First-principles data

When MoIr₆Rh in P6̄m2 is calculated with HSE12s, the DOS within ~0.4 eV of E_F is 0.812 states/eV per atom.